With PBEsol, we obtain for rhombohedral Pb8S3SeTe4 in No. 166 an average electron effective mass of 0.12 m₀.

Calculations on cubic TiFeCoSi (titanium iron cobalt silicide) in No. 216 with r2SCAN yield a volume per atom of 11.5 Å³/atom.

With BLYP, we obtain for ScIr3B2 in P6/mmm a DOS within ~0.2 eV of EF of 0.326 states/eV per atom.

Calculations on orthorhombic In2Te (indium telluride) in No. 63 (-2% (100) biaxial strain) with optB88-vdW yield a DOS within ~0.2 eV of EF of 0.395 states/eV per atom.